At the RPBE on rescaled rev-vdW-DF2 geometries level, one aluminum atom incorporated on the niobium sublattice of NbSi2 at 1.2 Å below the silicon-terminated (10-12) face (remark: the same calculation in rev-vdW-DF2 missed its lab check on pure metals) shows a reaction energy ΔE for host + Al(s) → Al-substituted host + Nb(s) of 1.57 eV and a segregation energy relative to the equivalent site 4.1 Å below the surface (negative if this site is favored) of -1.44 eV.
At the LAK on r2SCAN geometries level, an H atom (of a hydroxyl; nearest O at 0.970 and 2.67 Å; its O has Ga at 1.99 Å (which has 5 O), Ga at 2.00 Å (4 O), In at 2.44 Å (6 O)) at interstitial H (charge +1; as a hydroxyl; nearest metals Ga at 2.5 Å, Ga at 2.6 Å, In at 2.9 Å, In at 3.3 Å and Zn at 3.5 Å) in amorphous In-Ga-Zn oxide (In:Ga:Zn = 1:3:2) (remark: such values missed their lab check, which had only other elements; a learned potential made the glass) shows a ²H quadrupole coupling C_Q (eQV_zz/h) of 0.291 MHz and an asymmetry ηQ of the quadrupole coupling tensor of 0.03.
At the PBEsol ΔSCF on r2SCAN geometries level, Si on Ga's site next to interstitial O in β-Ga2O3 (C2/m) (charge -1, on the Ga site with 4 O at 1.84 to 1.87 Å, atom: Si with 5 O at 1.70 to 1.78 Å, part of the defect) (remark: such values missed their lab check; the frozen core may make Si's shifts 10 to 20% too large) shows a Si 2p BE shift referenced to the silicon-on-gallium defect with charge +1 of -1.05 eV.
According to hybrid DFT (HSE06), N_O in the TiN(001)/m-HfO2(010)/TiN(001) stack with 3.7 excess O per nm² (2.1 Å from the outermost atomic plane of the electrode at interface 1, coordinated by 2 Hf and 1 Ti, 9.4×10¹³ cm⁻²) (remark: one site in one model; only its sign was checked against measurements) has a ΔΦB,n (> 0 when the effective work function increases) of 0.11 eV.
At the LAK on r2SCAN geometries level, an In atom (bonded to 5 O; 3.29 Å from the defect) at interstitial H (charge +1; as a hydroxyl; nearest metals Zn at 2.5 Å, Zn at 2.6 Å, In at 2.7 Å, In at 3.0 Å and Zn at 3.3 Å) in amorphous In-Ga-Zn oxide (In:Ga:Zn = 5:1:6) (remark: such values missed their lab check, which had only other elements; a learned potential made the glass) shows a ¹¹⁵In nuclear quadrupole coupling constant (C_Q) of 201 MHz.
At the rev-vdW-DF2 level, the reaction acac* + NH3* → Hacac* + NH2* on Mo(110) (Hacac: acetylacetone (enol), acac: acetylacetonate) (remark: not checked against measurements) shows an energy of reaction with all species adsorbed separately of 0.41 eV.
At the ωB97M-V//ωB97X-D3(BJ) level, removal of one neutral hydrogen atom from GeH(NH2)3⁺ in vacuum to leave Ge(NH2)3⁺ (remark: not checked against measurements) shows a dissociation energy D_0 of 0.83 eV.
At the r2SCAN ΔSCF on r2SCAN+rVV10 geometries level, a C atom (bonded to 2 C and N) of intact adsorbed aniline on bare NiAl(110) surface (1.08 nm⁻² coverage) (remark: its lab check passed, but had no case like this) shows a BE(C 1s) relative to the Fermi edge with single-line experimental calibration of 285.87 eV.